transition-state theory with Eckart tunneling on CCSD(T)//ωB97X-D3(BJ) run on metathesis reaction InF3 + SiH(CH3)3 → InHF2 + SiF(CH3)3 in the gas phase (remark: not checked against measurements; overstated, as the saddle lies below the reactants; its basis overbinds saddles with such heavy atoms, so the barrier is probably too low) finished: log10 of the high-pressure-limit rate constant (cm³ molecule⁻¹ s⁻¹) at 100 °C = -11.0, log10 of the high-pressure-limit rate constant (cm³ molecule⁻¹ s⁻¹) at 200 °C = -11.8, log10 of the high-pressure-limit rate constant (cm³ molecule⁻¹ s⁻¹) at 300 °C = -12.2, log10 of the high-pressure-limit rate constant (cm³ molecule⁻¹ s⁻¹) at 400 °C = -12.5
transition-state theory with Eckart tunneling on PBE0-D3(BJ)//ωB97X-D3(BJ) run on gas-phase silylation Ru(C2H5)Cp(CO)2 + SiH2Cl2 → Ru(SiHCl2)Cp(CO)2 + C2H6 (remark: not checked against measurements; part of the path wasn't followed, so the barrier may be higher; a lower saddle may exist) finished: log10 of the high-pressure-limit rate constant (cm³ molecule⁻¹ s⁻¹) at 100 °C = -36.9, log10 of the high-pressure-limit rate constant (cm³ molecule⁻¹ s⁻¹) at 200 °C = -32.4, log10 of the high-pressure-limit rate constant (cm³ molecule⁻¹ s⁻¹) at 300 °C = -29.4, log10 of the high-pressure-limit rate constant (cm³ molecule⁻¹ s⁻¹) at 400 °C = -27.3
transition-state theory with Eckart tunneling on r2SCAN-D4//ωB97X-D3(BJ) run on gas-phase addition of HCOOH to WOCl4 to form W(HCOO)(OH)Cl4 (remark: not checked against measurements; may be far slower at low pressure) finished: log10 of the high-pressure-limit rate constant (cm³ molecule⁻¹ s⁻¹) at 100 °C = -19.0, log10 of the high-pressure-limit rate constant (cm³ molecule⁻¹ s⁻¹) at 200 °C = -18.0, log10 of the high-pressure-limit rate constant (cm³ molecule⁻¹ s⁻¹) at 300 °C = -17.2, log10 of the high-pressure-limit rate constant (cm³ molecule⁻¹ s⁻¹) at 400 °C = -16.7
transition-state theory with Eckart tunneling on PBE0-D3(BJ)//ωB97X-D3(BJ) run on metathesis reaction SiH2(OCH3)2 + BH3 → SiH3OCH3 + BH2OCH3 in the gas phase (remark: not checked against measurements; overstated, as the saddle lies below the reactants) finished: log10 of the high-pressure-limit rate constant (cm³ molecule⁻¹ s⁻¹) at 100 °C = -10.6, log10 of the high-pressure-limit rate constant (cm³ molecule⁻¹ s⁻¹) at 200 °C = -11.3, log10 of the high-pressure-limit rate constant (cm³ molecule⁻¹ s⁻¹) at 300 °C = -11.7, log10 of the high-pressure-limit rate constant (cm³ molecule⁻¹ s⁻¹) at 400 °C = -12.0